Calculated properties

With r2SCAN, we obtain for LiCu3MnSe4 (P-43m) a lattice constant a of 5.674 Å. With HSE06, we obtain for the (010) surface plane of GaAl4As2Sb3 (Cm) (4.2 Å thick layer) a mean distance to the nearest neighbour of 2.487 Å, a distance between the film's outermost nuclei of 2.994 Å and a shortest distance between two atoms of 2.392 Å. Calculations on the (110) surface plane of CsCl-type YAl (5.0 Å thick layer) with MACE-MPA-0 (machine-learned potential) yield a surface energy of 1.1 J/m². Calculations on In7PbO12 (P1) (intermediate pair) with HSE06 yield a calculated widest gap near the Fermi level of 1.269 eV and a calculated gap between filled and empty levels of 1.269 eV. Calculations on substitutional Ti on the Ca site in Ca2CoC (I-42d) (1 out of 12) with r2SCAN yield a density of states within about 0.4 eV of the Fermi level of 0.600 states/eV per atom. Calculations on the (100) surface plane of In4GaAs5 (I-4) (19.0 Å thick layer) with PET-MAD-S 1.6 (machine-learned potential) yield a surface energy of 0.9 J/m². With PET-OMAD-S (machine-learned potential), we obtain for Si substituting for In in La4InGa2 (R-3m) (1 in 4) a substitution energy of -0.5 eV. With r2SCAN, we obtain for Cr3Ni5 (Cmmm) (remark: doubtful) a lattice constant a of 7.116 Å, a lattice constant b of 7.226 Å and a lattice constant c of 3.535 Å. Calculations on Co8InGaAl6 (Fmmm) with PBEsol yield a density of states within about 0.4 eV of the Fermi level of 0.561 states/eV per atom and an energy of mixing from Co4GaAl3 and Co4InAl3 in the Pmmm structure of 8.566 meV/atom. Calculations on a neutral missing O atom in a sheet of AlOCl (calculated in a cell of 24 atoms) with HSE06 yield an ionization potential of 8.6 eV. Calculations on the (11-20) surface of CsO3Br (R3m) (6.4 Å film) with HSE06 yield a surface energy of 0.1 J/m². With mBEEF, we obtain for Ag2HgSiSTe3 (Cm) a calculated band gap of 0.7 eV. Calculations on Pd substituting for Zn in zinc-blende ZnS (F-43m) (1 in 16) with HSE06 yield a net spin moment of the cell of 2 μB and a largest spin moment on one atom of 0.997 μB. With SCAN+rVV10, we obtain for the (11-20) surface plane of Sc2TeSe (P6_3/mmc) (9.7 Å thick layer) (remark: doubtful: it includes the strain energy of another functional's geometry) a surface energy of 1.0 J/m². Calculations on a 2D form of Hf3S4Se2 (P31m) (4L) with HSEsol (remark: doubtful) yield an electron affinity of 4.9 eV. Calculations on substitutional Ag on the Rh site in CeCo4B4-type YRh4B4 (with 12.5% silver) with r2SCAN yield a lattice constant a of 5.327 Å, a lattice constant c of 7.494 Å, a mean distance from the doped site to its 5 nearest neighbours of 2.333 Å and a change in volume per atom of 1.726 %. Calculations on substitutional Sb on the W site in WCrO4 (Cmmm) (1 out of 4) with r2SCAN (remark: not the ground state; doubtful: the cells may differ in a second way, such as a distortion that only some of them made, so their differences needn't come from the stated change) yield a density of states within about 0.4 eV of the Fermi level of 0.117 states/eV per atom, a spin polarisation near the Fermi level of 49.17 % and a net spin moment of the cell of 13 μB. Calculations on neutral interstitial Bi in AgCuBiO4 (Imma) (calculated in a cell of 28 atoms) with GAM yield a density of states within about 0.4 eV of the Fermi level of 0.359 states/eV per atom, a spin polarisation near the Fermi level of 7.06 %, a net spin moment of the cell of 0.872 μB and a largest spin moment on one atom of 0.247 μB. Calculations on Ga4AlAsSb4 (Cm) with HISS yield a calculated smallest direct gap of 1.188 eV. Calculations on the (010) surface plane of BaLa5Sb6 (C2/m) (20.8 Å thick layer) with BEEF-vdW (remark: doubtful: the cells may differ in a second way, such as a distortion that only some of them made, so their differences needn't come from the stated change) yield a work function of 3.7 eV. With r2SCAN, we obtain for a neutral missing Yb atom (next to 7 Au, 6 Sn and 1 Yb) in Yb2Au3Sn2 (C2/m) (42-atom supercell, referenced to the pure elements) (remark: doubtful) a defect formation energy of 2.7 eV. With HISS, we obtain for Mg2Sc2Cu (I4/mmm) (remark: doubtful: the average over energy may be far from the value at the Fermi level itself, and can even change the other way) a density of states within about 0.4 eV of the Fermi level of 0.447 states/eV per atom. With HSE06, we obtain for the (100) surface plane of Ir8Cu (I4/mmm) (4.0 Å thick layer) a density of states within about 0.2 eV of the Fermi level of 0.671 states/eV per atom. Calculations on the (001) surface plane of oP10-CrB4 (4.2 Å thick layer) with PBEsol yield a net moment of 0.2 μB per atom. With r2SCAN, we obtain for substitutional O on the N site (next to 3 Ta and 3 Ti) in Ti3TaAl2N2 (P3m1) (1 out of 8) a lattice constant a of 2.969 Å, a lattice constant c of 13.85 Å, a mean distance from the doped site to its 6 nearest neighbours of 2.172 Å and a change in volume per atom of -0.210 %. With r2SCAN, we obtain for substitutional Ge on the Sn site in AuInSn (P4_2/mmc) (with 12.5% germanium) a density of states within about 0.4 eV of the Fermi level of 0.338 states/eV per atom. Calculations on CsSnSb (P6_3mc) with PBE0 yield a calculated widest gap near the Fermi level of 1.010 eV and a calculated gap between filled and empty levels of 1.010 eV. Calculations on C2N2H5Cl (Cmc2_1) with GW (G0W0@r2SCAN) yield a calculated smallest direct gap of 9.005 eV. With PET-OMAD-S (machine-learned potential), we obtain for substitutional As on the Sn site in Nb6FeSn2 (P31m) (1 out of 6) a substitution energy of -1.2 eV. With HSE06, we obtain for substitutional W on the Cu site in 3R-LaCuO2 (1 out of 8) (remark: doubtful: differences from other cells or methods may come from unequal k-meshes, smearings or other settings) a largest spin moment on one atom of 0.892 μB. With PBEsol, we obtain for BaZn2AlSn (I4mm) a density of states within about 0.2 eV of the Fermi level of 0.340 states/eV per atom, a shear modulus (Hill average) of 25.39 GPa, a Young's modulus (Hill average) of 65.71 GPa, an elastic constant C11 of 92.54 GPa, an elastic constant C12 of 24.40 GPa and an elastic constant C13 of 39.88 GPa. With r2SCAN+rVV10, we obtain for Co4V2Si3Ge (Amm2) a density of states within about 0.4 eV of the Fermi level of 0.806 states/eV per atom, a spin polarisation near the Fermi level of 14.54 % and a largest spin moment on one atom of 2.084 μB.